First-principles data

Compound; Space group; Functional; Remark; Magnetic moment per atom [μ_B/atom]
Ga2TaO3; Cmcm; r²SCAN; -; 0.00
FeMoO3; P-31c; r²SCAN+U; -; 0.00
Sr2SnWO6; P-1; r²SCAN; -; 0.00
TiSnSi; Pm; r²SCAN; -; 0.00
GaGeSb; Pmma; r²SCAN+rVV10; -; 0.00
SiSeF8; P-421m; r²SCAN+rVV10; -; 0.00
ordered FeSn0.5Ge0.5; P-3m1; r²SCAN; the magnetic order is undecided; 0.81
Cu5O4; Cmmm; r²SCAN+U; -; 0.00
MgCo3Zn2; P3m1; r²SCAN; the magnetic order is undecided; 0.91
W2O5I2; C2/m; r²SCANh; -; 0.00
YBiCoS5; P1; r²SCAN+rVV10; the magnetic order is undecided; 0.12
Tc2ZnSi3; C2/c; r²SCAN; -; 0.00